DFT results

With rSCAN, we obtain for monoclinic Mg₂B₃ (#12) (at the lattice parameters of Mg₂C₃) (remark: doubtful: a control may not isolate what it is meant to, or may not be quite as described) a near-Fermi-level density of states (DOS, window half-width ≈ 0.2 eV) of 0.205 states/eV per atom. With MACE-MPA-0 (machine-learned potential), we obtain for monoclinic Ga₂Al₄N₃As₃ (#8) (remark: doubtful: it relaxed to a cell whose proportions differ from the given one's by over 8%) a B_0 of 94 GPa. Calculations on orthorhombic BTe (#42) with rev-vdW-DF2 (remark: doubtful) yield a directional harmonic mean hole mass ⟨1/m_h*⟩⁻¹ of 0.281 m0. With MACE-MPA-0+D3(BJ) (machine-learned potential), we obtain for rhombohedral Pb₃Mg₂S₄Se (#160) a G_H of 29.05 GPa, a Young's modulus (Voigt–Reuss–Hill average) of 75.14 GPa, an elastic stiffness constant C11 of 89.28 GPa, an elastic stiffness constant C12 of 38.80 GPa, an elastic stiffness constant C13 of 47.78 GPa and an elastic stiffness constant C33 of 101.5 GPa.